1. Ba<sub>2</sub>GaNbN<sub>4</sub> (C2/c, No. 15): HSE theoretical band gap 2.6 eV
2. AlCrO<sub>3</sub> (R3c, No. 161), element: Cr: PBEsol+U+V average linear-response Hubbard U 6.44 eV, mean extended Hubbard parameter V for metal–ligand pairs (linear response) 0.90 eV, d character of the VBM (PBEsol+U+V) 15 %
3. ZnGa<sub>4</sub>Se<sub>5</sub> (P-3m1, No. 164): HSE06+D3 mean atomic volume 23 Å³/atom
4. Cu<sub>4</sub>B<sub>4</sub>TeSe<sub>7</sub> (P1, No. 1): HSE theoretical band gap 2.5 eV
5. Ti<sub>8</sub>N<sub>7</sub> (Fmmm, No. 69): PBEsol with the coupling to phonons electronic specific heat coefficient γ 21.99 mJ/(mol K²)
6. Sc<sub>4</sub>Ga<sub>4</sub>Ti<sub>7</sub>GeNb<sub>4</sub>Sb<sub>4</sub>O<sub>48</sub> (Cm, No. 8): r²SCAN enthalpy of formation -2.7 eV atom⁻¹
7. Zn<sub>4</sub>InO<sub>5</sub>(NO<sub>3</sub>) (P2<sub>1</sub>, No. 4): r2SCAN+rVV10 magnetic moment 0.0 μ_B/atom
8. Mg<sub>5</sub>Al<sub>14</sub>Si<sub>5</sub>P<sub>24</sub> (P1, No. 1): GGA-PBEsol shear modulus 39 GPa, Young's modulus 100 GPa